Computed values

Within DFT (PBEsol), neutral antisite manganese on the zinc sublattice (Mn_Zn) in Au5MnZn2 (Pbam, no. 55) (cell size N_atoms = 32) is found to have an electronic DOS in a window of about ±0.4 eV centered on the Fermi energy of 0.425 states/eV per atom, a spin polarization near the Fermi level of -23.82 %, a net μ_spin per cell of 19.72 μ_B and a largest local spin magnetic moment μ_spin of 3.982 μ_B.
A substitutional tantalum impurity at the zirconium site (Ta_Zr) in GeNi2SbZr2 (Fdd2, no. 43) (1/8 substitution) was studied in optB88-vdW, where its electronic DOS in a window of about ±0.4 eV centered on the Fermi energy equals 0.477 states/eV per atom.